| crystal | space group | system | functional | result |
|---|---|---|---|---|
| ZnNiF4 | P-1 | at T = 300 K | r2SCAN+U | lattice contribution to the thermal conductivity 2.1 W m⁻¹ K⁻¹; isotopically pure lattice thermal conductivity 2.1 W m⁻¹ K⁻¹; κph with boundary scattering for 100 nm grains 1.8 W m⁻¹ K⁻¹; thermal diffusivity of the lattice 0.66 mm²/s; volumetric heat capacity at constant volume 3.15 MJ/(m³ K); heat-capacity-weighted anharmonic linewidth (% of frequency) 6.3 |
| BaSb2B4O12 | C2/c | at T = 300 K | r²SCAN | phononic part of the thermal conductivity for heat flow along the crystallographic a axis 3.8 W m⁻¹ K⁻¹; lattice contribution to the b-axis thermal conductivity 1.9 W m⁻¹ K⁻¹; c-axis phonon thermal conductivity kph 2.5 W m⁻¹ K⁻¹ |
| Zn3Al2Te6 | R3 | holes | HSE06 + SOC | maximum power factor divided by relaxation time at 300 K 6.6 ×10¹⁰ W/(m K² s); maximum power factor divided by relaxation time at 600 K 17 ×10¹⁰ W/(m K² s); maximum power factor divided by relaxation time at 900 K 28 ×10¹⁰ W/(m K² s) |
| Ga3AlP4 | I-42m | holes | r2SCAN + SOC | Seebeck coefficient S at T = 300 K and doping concentration 1e+18 cm⁻³ 535 μV/K; Seebeck coefficient S at T = 300 K and doping concentration 1e+19 cm⁻³ 340 μV/K; Seebeck coefficient S at T = 300 K and doping concentration 1e+20 cm⁻³ 167 μV/K; Seebeck coefficient S at T = 300 K and doping concentration 1e+21 cm⁻³ 46 μV/K |